Simulation summary

Calculations on interstitial Pd (Pdᵢ) in 2H-molybdenum diselenide [P6₃/mmc] with r2SCAN+rVV10 yield a palladium Bader net charge at a total defect charge of 0 of 0.00 e.
Calculations on an O atom (bonded to 2 In and 2 Zn; 3.98 Å from the defect) at two interstitial H from a split H2 (charge 0; as one H on metal and a hydroxyl; the metals nearest to either H are In at 1.7 Å, Zn at 2.4 Å, Zn at 2.4 Å, In at 2.8 Å and Zn at 3.4 Å) in low-density amorphous structure of InGaZnO₄ at 4.75 grams per cubic centimetre with DFT (r2SCAN) (remark: such values missed their lab check; a learned potential made the glass; the structure isn't a minimum in HSE06) yield a ¹⁷O quadrupolar coupling constant C_Q of -1.57 MHz and an EFG asymmetry parameter η of 0.69.
Calculations on Ir migration by the vacancy mechanism in ZrSi2 [Cmcm] (on Zr's site, paired with a vacancy of Zr, axes c < a < b) with RPBE on r2SCAN geometries (remark: the same calculation in r2SCAN missed its lab check; an upper bound) yield a diffusion activation energy at constant vacancy concentration of 3.38 eV.
Calculations on the TS geometry for migration of atomic sulfur into the PtSi(011) surface terminated by Si (axes b < a < c, 1.3 S atoms/nm², between its most stable site on the surface and that up to 2.37 Å deep) with rev-vdW-DF2 (remark: the saddle leads to a state with a displaced host atom) yield a S vibrational frequency (lower of two transverse modes, frozen lattice) of 289 cm⁻¹ and a wavenumber ν̃ of the higher of two localised S modes across the path in a static lattice of 325 cm⁻¹.